Relaxed structures from a DFT study of the reaction Bi (adatom) + Si (top layer) → Bi (top layer) + Si (adatom) (an adatom's exchange into the top layer) on clean Si0.75Ge0.25(001)-2×1, strained to the lattice of Si (−1.0%)

They can include metastable forms and reference structures, such as a clean host or a free molecule. Learned potentials proposed many of the starting structures, and made any amorphous part.

A slab (BiGe27H32Si85, net moment 1 μB), relaxed in r2SCAN+rVV10 with the first 64 atoms held:
145
Lattice="15.3748 0 0 0 15.3748 0 0 0 25" pbc="T T F"
H 1.922 0.796 6.033
H 5.766 0.796 6.033
H 9.609 0.796 6.033
H 13.453 0.758 6
H 1.922 3.047 6.033
H 5.766 3.047 6.033
H 9.609 3.047 6.033
H 13.453 3.085 6
H 1.922 4.64 6.033
H 5.766 4.64 6.033
H 9.609 4.602 6
H 13.453 4.602 6
H 1.922 6.891 6.033
H 5.766 6.891 6.033
H 9.609 6.929 6
H 13.453 6.929 6
H 1.922 8.446 6
H 5.766 8.483 6.033
H 9.609 8.483 6.033
H 13.453 8.483 6.033
H 5.766 10.735 6.033
H 9.609 10.735 6.033
H 13.453 10.735 6.033
H 1.922 10.773 6
H 1.922 12.327 6.033
H 5.766 12.327 6.033
H 9.609 12.327 6.033
H 13.453 12.327 6.033
H 1.922 14.579 6.033
H 5.766 14.579 6.033
H 9.609 14.579 6.033
H 13.453 14.579 6.033
Si 1.922 1.922 7.009
Si 5.766 1.922 7.009
Si 9.609 1.922 7.009
Ge 13.453 1.922 7.009
Si 1.922 5.766 7.009
Si 5.766 5.766 7.009
Ge 9.609 5.766 7.009
Ge 13.453 5.766 7.009
Ge 1.922 9.609 7.009
Si 5.766 9.609 7.009
Si 9.609 9.609 7.009
Si 13.453 9.609 7.009
Si 1.922 13.453 7.009
Si 5.766 13.453 7.009
Si 9.609 13.453 7.009
Si 13.453 13.453 7.009
Si 0 1.922 8.391
Ge 3.844 1.922 8.391
Si 7.687 1.922 8.391
Si 11.531 1.922 8.391
Ge 0 5.766 8.391
Si 3.844 5.766 8.391
Si 7.687 5.766 8.391
Si 11.531 5.766 8.391
Si 0 9.609 8.391
Si 3.844 9.609 8.391
Si 7.687 9.609 8.391
Si 11.531 9.609 8.391
Ge 0 13.453 8.391
Ge 3.844 13.453 8.391
Si 7.687 13.453 8.391
Si 11.531 13.453 8.391
Si 7.619 3.837 9.719
Si 11.562 3.841 9.733
Si 7.651 11.53 9.739
Si 11.537 11.531 9.735
Ge 3.898 -0.001 9.849
Si 7.661 0.006 9.771
Ge 11.581 -0.001 9.793
Si 15.365 0.029 9.785
Si 15.323 3.818 9.783
Si 3.838 3.866 9.765
Si 0.015 7.713 9.769
Si 3.875 7.691 9.751
Ge 7.687 7.693 9.782
Ge 11.578 7.688 9.781
Si 3.839 11.507 9.766
Si 15.36 11.5 9.779
Ge 9.576 3.838 11.038
Si 9.59 11.527 11.016
Si 1.911 0.023 11.112
Si 9.595 0.003 11.079
Si 1.897 3.822 11.071
Si 5.746 3.814 11.146
Si 1.95 7.687 11.073
Si 9.641 7.683 11.122
Si 1.92 11.514 11.086
Si 13.501 0.005 11.246
Si 13.414 3.804 11.202
Si 5.76 7.724 11.176
Ge 13.43 11.53 11.23
Ge 5.743 11.567 11.229
Ge 13.519 7.711 11.269
Si 5.821 15.372 11.282
Si 1.924 1.934 12.448
Si 9.588 1.912 12.426
Si 1.773 5.75 12.38
Si 9.607 5.756 12.434
Si 1.908 9.588 12.438
Si 9.625 9.636 12.393
Si 9.583 13.434 12.36
Si 1.921 13.456 12.402
Ge 5.8 5.764 12.514
Si 13.409 1.912 12.629
Si 13.499 13.475 12.645
Ge 5.697 1.958 12.691
Ge 13.444 5.71 12.68
Ge 5.788 9.591 12.696
Si 13.456 9.633 12.715
Si 5.775 13.48 12.702
Si 3.743 5.763 13.698
Si 11.419 1.829 13.919
Si 11.43 9.497 13.945
Si 0.102 9.701 13.949
Si 7.81 13.338 13.927
Si 0.108 13.354 13.932
Ge 11.452 13.549 13.92
Si 3.738 13.619 13.929
Si 3.667 1.923 14.027
Ge 0.03 2.044 13.966
Ge 7.754 2.053 14.027
Si 0.079 5.647 13.986
Ge 7.755 5.68 14.007
Si 11.413 5.845 13.956
Si 3.744 9.527 13.981
Si 7.844 9.757 13.956
Si 0.968 0.002 14.696
Si 10.562 3.836 14.732
Si 8.704 7.732 14.685
Si 10.526 11.506 14.695
Si 8.689 15.366 14.672
Ge 2.823 11.581 14.765
Si 2.834 3.915 15.012
Si 0.608 7.677 15.013
Si 2.955 7.591 15.064
Si 10.905 0.025 15.399
Si 10.923 7.68 15.394
Si 0.532 11.538 15.41
Si 8.304 11.557 15.439
Ge 3.244 0.03 15.537
Si 0.51 3.873 15.499
Ge 8.288 3.865 15.676
Bi 4.36 5.702 16.356

A slab (BiGe27H32Si85, net moment 1 μB), relaxed in r2SCAN+rVV10 with the first 64 atoms held:
145
Lattice="15.3748 0 0 0 15.3748 0 0 0 25" pbc="T T F"
H 1.922 0.796 6.033
H 5.766 0.796 6.033
H 9.609 0.796 6.033
H 13.453 0.758 6
H 1.922 3.047 6.033
H 5.766 3.047 6.033
H 9.609 3.047 6.033
H 13.453 3.085 6
H 1.922 4.64 6.033
H 5.766 4.64 6.033
H 9.609 4.602 6
H 13.453 4.602 6
H 1.922 6.891 6.033
H 5.766 6.891 6.033
H 9.609 6.929 6
H 13.453 6.929 6
H 1.922 8.446 6
H 5.766 8.483 6.033
H 9.609 8.483 6.033
H 13.453 8.483 6.033
H 5.766 10.735 6.033
H 9.609 10.735 6.033
H 13.453 10.735 6.033
H 1.922 10.773 6
H 1.922 12.327 6.033
H 5.766 12.327 6.033
H 9.609 12.327 6.033
H 13.453 12.327 6.033
H 1.922 14.579 6.033
H 5.766 14.579 6.033
H 9.609 14.579 6.033
H 13.453 14.579 6.033
Si 1.922 1.922 7.009
Si 5.766 1.922 7.009
Si 9.609 1.922 7.009
Ge 13.453 1.922 7.009
Si 1.922 5.766 7.009
Si 5.766 5.766 7.009
Ge 9.609 5.766 7.009
Ge 13.453 5.766 7.009
Ge 1.922 9.609 7.009
Si 5.766 9.609 7.009
Si 9.609 9.609 7.009
Si 13.453 9.609 7.009
Si 1.922 13.453 7.009
Si 5.766 13.453 7.009
Si 9.609 13.453 7.009
Si 13.453 13.453 7.009
Si 0 1.922 8.391
Ge 3.844 1.922 8.391
Si 7.687 1.922 8.391
Si 11.531 1.922 8.391
Ge 0 5.766 8.391
Si 3.844 5.766 8.391
Si 7.687 5.766 8.391
Si 11.531 5.766 8.391
Si 0 9.609 8.391
Si 3.844 9.609 8.391
Si 7.687 9.609 8.391
Si 11.531 9.609 8.391
Ge 0 13.453 8.391
Ge 3.844 13.453 8.391
Si 7.687 13.453 8.391
Si 11.531 13.453 8.391
Si 7.607 3.848 9.739
Si 11.564 3.847 9.733
Si 7.655 11.529 9.741
Si 11.533 11.528 9.735
Si 7.668 0.001 9.761
Ge 11.572 -0.001 9.798
Si 15.355 0.025 9.776
Si 15.326 3.819 9.772
Si 3.843 3.868 9.769
Si 0.023 7.714 9.767
Si 3.897 7.691 9.751
Ge 7.676 7.684 9.8
Ge 11.578 7.686 9.787
Si 3.841 11.508 9.763
Si 15.35 11.504 9.763
Ge 3.908 15.371 9.843
Ge 9.583 3.851 11.04
Si 1.966 7.697 11.047
Si 9.594 11.531 11.026
Si 1.907 0.01 11.08
Si 9.586 0.002 11.088
Si 1.891 3.839 11.053
Si 9.642 7.684 11.131
Si 1.903 11.53 11.055
Si 13.498 0.006 11.246
Si 5.727 3.848 11.191
Si 13.426 3.819 11.195
Si 5.755 7.689 11.226
Ge 13.432 11.521 11.221
Ge 5.746 11.551 11.226
Ge 13.528 7.712 11.271
Si 5.837 15.354 11.269
Si 1.907 1.926 12.399
Si 9.563 1.922 12.41
Si 1.91 5.767 12.375
Si 1.923 9.613 12.396
Si 9.623 9.637 12.4
Si 9.554 13.436 12.372
Si 1.92 13.459 12.391
Si 9.621 5.761 12.454
Si 13.424 1.93 12.617
Si 13.512 13.464 12.632
Ge 5.735 1.943 12.659
Ge 13.47 5.715 12.697
Ge 5.732 5.762 12.658
Ge 5.775 9.585 12.705
Si 13.462 9.629 12.721
Si 5.785 13.461 12.692
Si 3.696 1.826 13.94
Si 11.421 1.933 13.873
Si 3.692 5.87 13.938
Si 0.116 9.729 13.949
Si 0.11 13.329 13.931
Si 7.808 13.333 13.931
Ge 11.461 13.461 13.887
Si 3.745 13.592 13.906
Ge 0.047 2.027 13.964
Ge 7.785 2.03 14.002
Si 0.146 5.648 13.959
Ge 7.777 5.667 14.042
Si 11.435 5.865 13.985
Si 3.713 9.461 13.955
Si 11.434 9.491 13.953
Si 7.84 9.727 13.964
Si 2.822 3.846 14.674
Si 0.995 7.694 14.678
Si 8.728 7.717 14.708
Ge 2.871 11.538 14.739
Si 10.483 11.467 14.709
Si 0.977 15.347 14.695
Si 10.517 3.889 14.754
Si 10.716 0.029 15.047
Si 8.361 15.33 15.028
Si 3.205 7.667 15.416
Si 10.95 7.693 15.42
Si 0.571 11.536 15.437
Si 8.271 11.542 15.434
Ge 3.264 0.002 15.53
Si 0.623 3.868 15.462
Ge 8.266 3.824 15.69
Bi 9.541 15.345 17.434

A slab (BiGe27H32Si85, net moment 1 μB), relaxed in r2SCAN+rVV10 with the first 64 atoms held:
145
Lattice="15.3748 0 0 0 15.3748 0 0 0 25" pbc="T T F"
H 1.922 0.796 6.033
H 5.766 0.796 6.033
H 9.609 0.796 6.033
H 13.453 0.758 6
H 1.922 3.047 6.033
H 5.766 3.047 6.033
H 9.609 3.047 6.033
H 13.453 3.085 6
H 1.922 4.64 6.033
H 5.766 4.64 6.033
H 9.609 4.602 6
H 13.453 4.602 6
H 1.922 6.891 6.033
H 5.766 6.891 6.033
H 9.609 6.929 6
H 13.453 6.929 6
H 1.922 8.446 6
H 5.766 8.483 6.033
H 9.609 8.483 6.033
H 13.453 8.483 6.033
H 5.766 10.735 6.033
H 9.609 10.735 6.033
H 13.453 10.735 6.033
H 1.922 10.773 6
H 1.922 12.327 6.033
H 5.766 12.327 6.033
H 9.609 12.327 6.033
H 13.453 12.327 6.033
H 1.922 14.579 6.033
H 5.766 14.579 6.033
H 9.609 14.579 6.033
H 13.453 14.579 6.033
Si 1.922 1.922 7.009
Si 5.766 1.922 7.009
Si 9.609 1.922 7.009
Ge 13.453 1.922 7.009
Si 1.922 5.766 7.009
Si 5.766 5.766 7.009
Ge 9.609 5.766 7.009
Ge 13.453 5.766 7.009
Ge 1.922 9.609 7.009
Si 5.766 9.609 7.009
Si 9.609 9.609 7.009
Si 13.453 9.609 7.009
Si 1.922 13.453 7.009
Si 5.766 13.453 7.009
Si 9.609 13.453 7.009
Si 13.453 13.453 7.009
Si 0 1.922 8.391
Ge 3.844 1.922 8.391
Si 7.687 1.922 8.391
Si 11.531 1.922 8.391
Ge 0 5.766 8.391
Si 3.844 5.766 8.391
Si 7.687 5.766 8.391
Si 11.531 5.766 8.391
Si 0 9.609 8.391
Si 3.844 9.609 8.391
Si 7.687 9.609 8.391
Si 11.531 9.609 8.391
Ge 0 13.453 8.391
Ge 3.844 13.453 8.391
Si 7.687 13.453 8.391
Si 11.531 13.453 8.391
Si 7.664 0.002 9.747
Si 3.826 11.499 9.747
Si 7.674 11.53 9.743
Si 11.538 11.528 9.74
Ge 3.878 0.009 9.82
Ge 11.576 0 9.797
Si 15.355 0.028 9.768
Si 7.614 3.844 9.751
Si 11.547 3.839 9.752
Si 15.33 3.822 9.769
Si 3.856 3.864 9.78
Si 0.024 7.714 9.764
Si 3.903 7.692 9.756
Ge 7.679 7.684 9.804
Ge 11.563 7.692 9.802
Si 15.354 11.503 9.759
Si 1.967 7.696 11.046
Si 1.898 0.013 11.08
Si 1.895 3.84 11.053
Ge 9.568 3.811 11.097
Si 1.904 11.53 11.057
Si 9.608 11.524 11.053
Si 9.58 15.369 11.075
Si 5.805 0.016 11.205
Si 13.509 0.016 11.238
Si 5.744 3.837 11.216
Si 13.432 3.828 11.188
Si 5.765 7.688 11.237
Si 9.625 7.692 11.168
Ge 5.737 11.518 11.177
Ge 13.445 11.521 11.218
Ge 13.532 7.717 11.267
Si 1.909 1.927 12.4
Si 1.917 5.768 12.375
Si 1.929 9.611 12.396
Si 9.659 13.449 12.371
Si 1.94 13.463 12.387
Si 9.54 1.849 12.467
Si 9.626 5.751 12.476
Si 9.634 9.653 12.459
Si 5.715 13.475 12.531
Si 13.436 1.943 12.604
Si 13.555 13.475 12.611
Ge 5.755 1.916 12.689
Ge 13.477 5.723 12.694
Ge 5.744 5.76 12.674
Ge 5.779 9.594 12.714
Si 13.475 9.629 12.72
Si 7.733 13.432 13.691
Si 11.432 1.954 13.844
Si 3.698 1.821 13.939
Si 3.697 5.869 13.942
Si 0.127 9.738 13.95
Si 0.136 13.338 13.923
Ge 11.524 13.45 13.858
Si 3.776 13.595 13.892
Ge 0.049 2.033 13.967
Si 0.153 5.657 13.957
Si 11.454 5.889 13.997
Si 3.717 9.459 13.953
Si 11.452 9.537 13.952
Si 7.823 9.719 14.027
Ge 7.782 1.889 14.118
Ge 7.789 5.654 14.066
Si 2.829 3.844 14.678
Si 10.54 3.907 14.724
Si 1.002 7.702 14.68
Ge 2.901 11.546 14.73
Si 0.993 15.357 14.691
Si 8.759 7.705 14.758
Si 10.887 11.511 15.052
Si 8.522 11.681 15.18
Si 8.375 15.172 15.213
Si 3.213 7.668 15.417
Si 10.984 7.723 15.403
Si 0.599 11.548 15.433
Si 0.629 3.876 15.459
Ge 3.289 15.369 15.527
Bi 11.054 0.036 15.695
Ge 8.31 3.798 15.696
Si 7.113 13.356 16.036
